Simulation summary

[r²SCAN] Ca2ZrTiO6 in C2/m, No. 12: formation energy = -3.49 eV/atom
[r²SCAN] CaGeP2 in I-42d: formation energy = -0.63 eV/atom
[MACE-MPA-0 (machine-learned potential)] Ti5Fe in P4/mmm, No. 123: formation energy = -0.10 eV/atom
[HSE06] Fe2Co2PtNi in P4/mmm, No. 123: formation energy = -0.32 eV/atom
[MACE-MPA-0 (machine-learned potential)] ordered Ga0.75Al0.25Sb in Amm2, No. 38: formation energy = -0.17 eV/atom
[HSE06] Li2Na2HfTe4 in C222, No. 21: formation energy = -0.90 eV/atom
[r²SCAN+SOC] AgGaSiSe4 in I-4, No. 82: formation energy = -0.53 eV/atom
[OFR2] Ca2PbWO6 in C2/m: formation energy = -2.39 eV/atom